DFT results

BaSbAs in Amm2 by r2SCAN meta-GGA (remark: doubtful) -> average DOS within approximately ±0.2 eV of the Fermi level 0.271 states/eV per atom
In2Ag3PdZr2 in P-4m2, No. 115 by LAK -> average DOS within approximately ±0.2 eV of the Fermi level 0.249 states/eV per atom